DFT results

We ran r²SCAN-D4/SMD//B3LYP-D4 on the Si(GeH3)2F-GeH3 + H2O2 reaction in water (Si–Ge bond oxidation, cluster model of SiGe) (with 3 extra water molecules treated explicitly, 1 mol L⁻¹ etchant, oxidation via a multistep mechanism) (remark: this method missed its lab check; the change with temperature is unreliable; ωB97M-V's barriers for Ge and SiGe are far above those from measured etch rates) and found that its log10(k_Eyring/s⁻¹) per bond at 80 °C with 1 mol/L etchant is 3.3.
When the cleavage of the Ge–Si bond by NH3 in water for the Ge(SiH3)(OH)2-SiH3 cluster model of SiGe (direct mechanism with no adduct intermediate, 3 additional explicit waters, etchant concentration 1 mol/L) is calculated with LC-ωPBE-D3(BJ)/SMD//B3LYP-D4 (remark: this method missed its lab check; the change with temperature is unreliable; ωB97M-V's barriers for Ge and SiGe are far above those from measured etch rates), the log10(k_Eyring/s⁻¹) per bond at 80 °C with 1 mol/L etchant is -11.2.